Computed values

heavily beryllium-doped GaSb (F-43m, 1.1×10²¹ dopant atoms/cm³ on 6.25% of the gallium sites), periodically arranged neutral impurities, cell dimensions from r2SCAN+rVV10 for the undoped crystal, no spin-orbit interaction by TASK on r2SCAN geometries (remark: the same calculation in HSE06 missed its lab check) → calculated bandgap shift upon doping, measured between the host-like band edges 0.091 eV
cleavage of CF2C(O)CC(CF3)O* into CF3C(O)CC(CF)O* and F* on the Al/Cu-terminated (101) surface of θ-phase CuAl2 by rev-vdW-DF2 (remark: the surface itself rearranges) → length of the breaking C-F bond in the transition state 1.69 Å, ν_imag of the transition state (magnitude, slab frozen) 186 cm⁻¹, total net Bader charge of the adsorbed species in the TS geometry -2.59 e, ZPE correction to the forward barrier -0.06 eV